NiTiSi₄ (R-3m, #166), (11-20) surface plane, t_film = 7.3 Å by GGA-PBE => work function 4.53 eV
Mo₅Nb (P2/m, #10), (100) surface plane, t_film = 5.5 Å by GGA-PBEsol => work function 3.49 eV